Simulation summary

P6₃/mmc SrIn₂P₂(101̄0) on top of P4̄m2 AlGaAs₂(100) [zincblende (110)] / r²SCAN+rVV10 with HSE06 band edges / valence band discontinuity ΔE_v (positive if higher in SrIn₂P₂) 1.60 eV / conduction band discontinuity ΔE_c (positive if higher in SrIn₂P₂) 0.853 eV
P4₁2₁2 TeO₂(100) on top of I4̄2m Zr₃GeO₈(001) / r²SCAN+rVV10 with HSE06 band edges / valence band discontinuity ΔE_v (positive if higher in TeO₂) 1.72 eV / conduction band discontinuity ΔE_c (positive if higher in TeO₂) 0.130 eV
I4/mmm SrO₂(001) on top of Pbcn MgTe₂O₅(001) / r²SCAN+rVV10 with HSE06 band edges / valence band discontinuity ΔE_v (positive if higher in SrO₂) -0.927 eV / conduction band discontinuity ΔE_c (positive if higher in SrO₂) 0.506 eV
I4̄2d AgGaSe₂(101) on top of Pm3̄m BaSnO₃(110) / r²SCAN+rVV10 with HSE06 band edges / valence band discontinuity ΔE_v (positive if higher in AgGaSe₂) 2.59 eV / conduction band discontinuity ΔE_c (positive if higher in AgGaSe₂) 1.39 eV
R-3 CaSnO3(0001) on Pnna BiNbO4(010) / r²SCAN+rVV10 with HSE06 band edges / valence band discontinuity ΔE_v (positive if higher in CaSnO₃) -0.716 eV / conduction band discontinuity ΔE_c (positive if higher in CaSnO₃) -0.0533 eV
Fm3̄m KCl(100) on top of Pm3̄m BaSnO₃(100) / r²SCAN+rVV10 with HSE06 band edges / valence band discontinuity ΔE_v (positive if higher in KCl) -0.907 eV / conduction band discontinuity ΔE_c (positive if higher in KCl) 3.10 eV
F4̄3m GaN(111)A on top of P3̄m1 SrMg₂N₂(0001), coincidence cell 2 / r²SCAN+rVV10 with HSE06 band edges / valence band discontinuity ΔE_v (positive if higher in GaN) 0.188 eV / conduction band discontinuity ΔE_c (positive if higher in GaN) 0.246 eV
I4̄2d SiO₂(100) on top of Fm3̄m MgS(100) / r²SCAN+rVV10 with HSE06 band edges / valence band discontinuity ΔE_v (positive if higher in SiO₂) -3.06 eV / conduction band discontinuity ΔE_c (positive if higher in SiO₂) 0.930 eV
P3̄m1 Pr₂O₂Se(011̄1) on top of P4₂/mnm SnO₂(100) / r²SCAN+rVV10 with HSE06 band edges (remark: 4f levels left out) / valence band discontinuity ΔE_v (positive if higher in Pr₂O₂Se) 2.99 eV / conduction band discontinuity ΔE_c (positive if higher in Pr₂O₂Se) 3.14 eV
C2/m In2Ge2O7(010) on Fm-3m Xe(111) / r²SCAN+rVV10 with HSE06 band edges / valence band discontinuity ΔE_v (positive if higher in In₂Ge₂O₇) 0.220 eV / conduction band discontinuity ΔE_c (positive if higher in In₂Ge₂O₇) -2.87 eV
Cmc2₁ K₂Se₃(010) on top of Fm3̄m LiBr(100) / r²SCAN+rVV10 with HSE06 band edges / valence band discontinuity ΔE_v (positive if higher in K₂Se₃) 1.99 eV / conduction band discontinuity ΔE_c (positive if higher in K₂Se₃) -2.66 eV
P6₃/mmc CuAlO₂(101̄0) on top of Pm3̄m BaSnO₃(100) / r²SCAN+rVV10 with HSE06 band edges / valence band discontinuity ΔE_v (positive if higher in CuAlO₂) 2.18 eV / conduction band discontinuity ΔE_c (positive if higher in CuAlO₂) 3.10 eV